| compound | space group | case | theory | remark | formation energy [eV] |
|---|---|---|---|---|---|
| HNaSeZn | R-3m | neutral vacancy on the Se sublattice (V_Se), relative to the pure elements, supercell of 32 atoms | PBEsol | - | 3.55 |
| LaPd6Sc | P4/mmm | neutral vacancy on the La sublattice (V_La), relative to the pure elements, supercell of 32 atoms | PBEsol | - | 5.05 |
| AgAl4CoNi2 | P4/mmm | neutral Al antisite on the Co site (Al_Co), relative to the pure elements, supercell of 32 atoms | PBEsol | - | 2.05 |
| Al6As4GaP3 | P-1 | neutral Ga antisite on the As site (Ga_As) (next to 4 Al and 2 Ga), relative to the pure elements, supercell of 28 atoms | PBEsol | - | 0.58 |
| AlS3Y4 | Cmmm | neutral vacancy on the Al sublattice (V_Al), relative to the pure elements, supercell of 32 atoms | r²SCAN | - | 0.72 |
| BiKSSe | R3m | neutral native Se interstitial (Se_i), relative to the pure elements, supercell of 28 atoms | PBEsol | - | 1.45 |
| Ge10SiSn5 | P3m1 | neutral native Sn interstitial (Sn_i), relative to the pure elements, supercell of 48 atoms | GAM | doubtful: it includes the strain energy of another functional's geometry | 1.88 |
| CsCuZnSe2 | Cmme | neutral Cu interstitial, 30-atom cell, from the pure elements | OFR2 | doubtful: it includes the strain energy of another functional's geometry | 1.79 |
| Nb2Ta3 | I4/mmm | neutral vacancy on the Nb sublattice (V_Nb), 25-site supercell, μ_Nb at the Nb-rich limit | PBEsol | - | 3.35 |
| AlI4In | P2_1/m | neutral vacancy on the I sublattice (V_I) (site 1 of 6), relative to the pure elements, supercell of 24 atoms | LDA | doubtful: it includes the strain energy of another functional's geometry | 2.94 |
| Ag2Cr2NiSe6 | C2/m | neutral Ni antisite on the Cr site (Ni_Cr), relative to the pure elements, supercell of 33 atoms | PBEsol | - | 0.44 |
| Al2C3Mo2Ti3 | R3m | neutral O interstitial defect (O_i), relative to the pure elements, supercell of 40 atoms | PBEsol | - | -3.71 |